Computed values

## Al3Sc (Pm-3m), randomly placed interstitial O atoms, 5.8 per 100 lattice sites, atoms at rest, averaged over directions
PBEsol + Kubo-Greenwood results
remark: not checked against measurements
residual (zero-temperature) resistivity: 84.9 uOhm cm
residual resistivity per unit defect concentration: 15 μΩ cm per % of sites

## a-Si$_{3}$N$_{4}$ with 4.3 NH$_{2}$/nm² and 4.3 NH/nm², reaction Mo(CO)6 → MoC6O6(NH2)* (in which the surface's Si-N bond parts, with what it took from the surface in brackets) at a full inhibitor layer of benzenethiol (bound by PhSH + NH2* → C6H5S* + NH3; 3.4 per nm²), slab cell with a surface area of 1.16 nm²
r2SCAN+rVV10 results
remark: one patch of a glass that a learned potential made; the slab has a lower form
Bader charge of the reacting Si atom at the transition state: 3.16 e
Bader charge of the reacting N atom at the transition state: -1.66 e
Bader charge of the reacting C atom at the transition state: 0.92 e
Bader charge of the reacting O atom at the transition state: -1.29 e

## a shorted capacitor of polar (Pca21) Hf0.5Zr0.5O2 (001) between Rh(110) electrodes, 8 cation planes thick, ordered alloy, fcc Rh strained to fit the film, abrupt single-domain model, polarization counted from cubic fluorite, polarized from bottom to top, with one O vacancy in the outermost layer at the bottom interface, one per 79 Å², neutral cell, planes counted from the interface that the polarization points away from
r2SCAN+rVV10 results
remark: not checked against measurements
energy shift of the bands in cation layer 7 upon defect formation (E$_{F}$ set to zero): -0.03 eV
energy shift of the bands in cation layer 8 upon defect formation (E$_{F}$ set to zero): -0.01 eV

## the reaction SiF3CH3* → SiF2CH3* + F* on Si-terminated NiSi2(111)
rev-vdW-DF2 results
length of the breaking Si-F bond in the transition state: 1.79 Å
imaginary frequency of the transition state (magnitude, rigid slab): 102 cm-1
q$_{Bader}$(ads) at the TS: -0.41 e
E$_{ZPE}$(TS) − E$_{ZPE}$(IS): -0.04 eV

## gas-phase reaction Ni(Me-amd)2 → Ni(CH3NC(CH3)NCH2) + HMe-amd, HMe-amd: N,N'-dimethylacetamidine, Me-amd: N,N'-dimethylacetamidinate
transition-state theory on CCSD(T)//PBE0-D3(BJ) with Lindemann falloff results
remark: the same calculation in ωB97M-V missed its lab check on main-group rates; the saddle lies below the separated products; the program warned about an electronic state; a large T1 diagnostic; a ground state's spin is unsure; a bond opens before this saddle, over an unknown barrier
log10 of the upper limit to the rate constant in s⁻¹ at 300 °C in 100 Pa of N$_{2}$: -5.6

## fragmentation of adsorbed SiI$_{3}$CH$_{3}$ into CH$_{3}$ and SiI$_{3}$ adspecies on Si-terminated t-MoSi$_{2}$(112)
RPBE//rev-vdW-DF2 results
remark: the surface itself rearranges; only an estimate, as no saddle converged; further bonds break past the saddle; the reactant is unbound in this method, so this means little
forward activation barrier from the adsorbed reactant: 0.75 eV

## reduced-density amorphous SiO$_{2}$, one Ar atom, lowest-energy interstitial site of one cell, centre 3.35 Å from the nearest pristine host atom, shortest contact with the host Ar···O 3.36 Å, static configuration
r2SCAN+rVV10 results
remark: the glass is a bond-switching model
Bader atomic charge Q(Ar): 0.00 e
largest shift in position of a host atom: 0.02 Å
deformation energy of the glass: 0.00 eV

## the gas-phase reaction ZrCp2Cl2 → ZrCpCl2 + Cp
PBE0-D3(BJ) results
remark: not checked against measurements
bond dissociation enthalpy at 298 K: 361.1 kJ/mol
entropy of reaction, ΔS$_{rxn}$ (T = 298 K, P = 1 bar): 223 J/(mol K)